{"formula": "orthorhombic Ga₂BP₃", "sg": "Imm2", "case": "at 5 GPa", "xc": "PET-MAD-S 1.6 (machine-learned potential)", "V/N [Å³/atom]": 16.2}
{"formula": "rhombohedral GePb₂C₂", "sg": "R3m", "xc": "rVV10", "V/N [Å³/atom]": 22.5}